h-BN [P63/mmc, no. 194], hydrogen in an interstitial position paired with a missing nitrogen atom, experimental lattice parameters, charge state 0, Cs symmetry / PBEsol / length of the defect's H-B bond: 1.200 Å